First-principles data

formula, symmetry, case, method, valence band maximum below the vacuum level [eV]
Ge3 Si1 (11-20), "P3m1, trigonal", H-capped slab of thickness 7.9 Å, GGA-PBE, 4.77
rock-salt RbF (001), -, film thickness 8.4 Å, GGA-PBEsol, 5.77